{"compound": "IrLaBa", "space_group": "No. 164", "method": "r²SCAN+rVV10", "unscreened plasma energy of free electrons [eV]": 3.01, "least unscreened plasma energy over polarisations [eV]": 2.69, "lowest plasmon [eV]": 10.45, "sunlight absorbed by an opaque piece [%]": 55, "daylight through a 10 nm film [%]": 56, "width of hyperbolic range [eV]": 0.00}
{"compound": "Eu₄LiB₃N₆", "space_group": "No. 229", "method": "r2SCAN", "states at the Fermi level [per eV per atom]": 0.10}